{"compound": "antipolar orthorhombic Pbca ZrO2 with cation fractions of 12.5% scandium and 6.25% tungsten", "system": "unstressed, disorder represented by a single Zr26Sc4W2O64 quasirandom cell", "method": "r2SCAN+rVV10", "effective coordination number around Sc": 6.8, "mean Sc bond length [Å]": 2.166, "effective coordination number around Zr": 6.7, "mean Zr bond length [Å]": 2.143, "effective coordination number around W": 6.3, "mean W bond length [Å]": 1.970}